When the (1 0 1) face of Bi5S7 (bismuth sulfide) (C2/m, no. 12) is calculated with r2SCAN+rVV10, the work function φ is 4.21 eV. When the (01-18) face of Y8TiN6 (yttrium titanium nitride) (R-3, no. 148) is calculated with DFT (PBEsol), the work function φ is 3.20 eV.